Simulation summary

Q: What does TPSS give for wurtzite CdO (initial space group Cmc21)?
A: The energy relative to wurtzite is 0.000 meV per atom.